First-principles data

Task: estimate the rev-vdW-DF2 result for a bilayer of GaSe-type GaInS2 (S-In-Ga-S from the bottom) on GaSe sliding from AbbA BaaB to AbbA CbbC stacking (sites lettered from the bottom, anions in capitals, strained to a common lattice) (remark: not checked against measurements).
Answer: cell parameter a 3.759 Å, change in the electrostatic potential step (top vacuum minus bottom vacuum) 7.5 mV and 2D ferroelectric polarization (half the magnitude of the out-of-plane dipole change per area on switching) 0.033 pC/m

Task: estimate the PBEsol (partly with r²SCAN force constants) + T-matrix and Boltzmann transport result for Sc on Al's site in α-Al2O3 [R-3c] (charge -1, 1 unpaired electron, no free-carrier scattering, 1e20 defects/cm³, 300 K, relaxation-time approximation) (remark: the same calculation in r2SCAN missed its lab check on dopants that give free carriers; the defect's scattering is probably a little low; leaves out scattering by the defect's spin or reorientation; sensitive to a small gap between the defect's levels).
Answer: vibrational frequency below which modes carry 50% of the phonon heat flux 4.3 THz and phonon mean free path at 50% cumulative thermal conductivity 53 nm